{"formula": "amorphous Ga-Zn oxide (Ga:Zn = 2:1)", "case": "O atom (bonded to 3 Ga; 3.72 Å from the defect) at an O vacancy holding one H (charge +1; as H on metal; the missing O was bonded to 2 Ga and 2 Zn; nearest metals Ga at 1.7 Å, Ga at 2.2 Å, Zn at 2.5 Å, Zn at 2.5 Å and Zn at 2.9 Å)", "xc": "r2SCAN", "remark": "such values missed their lab check; a learned potential made the glass", "¹⁷O C_Q [MHz]": 5.53, "EFG asymmetry parameter η": 0.21}
{"formula": "tetragonal ZrSiO4", "sg": "I41/amd", "case": "selenium substituting for oxygen", "xc": "DD-RSH-CAM", "remark": "this charge state isn't settled", "nearest-neighbor Se-Si distance (charge state 0) [angstrom]": 2.10, "off-center distance of the Se dopant, charge state 0 [angstrom]": 0.38, "nearest-neighbor Se-Zr distance (charge state -2) [angstrom]": 2.44, "off-center distance of the Se dopant, charge state -2 [angstrom]": 0.30}